Rh(111) on a WSi₂(110) (molybdenum disilicide type) substrate; r2SCAN+rVV10; spacing: 1.98 Å